Simulation summary

Crystal & Symmetry & Case & Theory & Remark & Cell spin magnetic moment [μ_B] & Maximum site-projected spin moment [μ_B] \\
\hline
Ga8TeSe7 & P3m1 & neutral Ga vacancy (site 1 of 8), simulation box of 48 atoms & r2SCAN+D3(BJ) & doubtful & 0.242 & 0.015 \\